Calculated properties

orthorhombic dicesium chromate (Cs2CrO4) (space group Cmc2_1, #36), (0 0 1) surface plane, spin polarization neglected / r2SCAN (remark: may be polar) / surface energy γ: 0.43 J/m²
orthorhombic VTi2N3 (space group Pnma, #62), (1 0 2) surface plane / r2SCAN / surface energy γ: 1.64 J/m²
rhombohedral Th6BeSr6F30 (space group R-3, #148), (02-21) surface plane / r2SCAN+rVV10 / surface energy γ: 0.69 J/m²
triclinic Cu3Gd11CeSrO24 (space group P1, #1), (1 0 0) surface plane / r2SCAN (remark: may be polar) / surface energy γ: 1.08 J/m²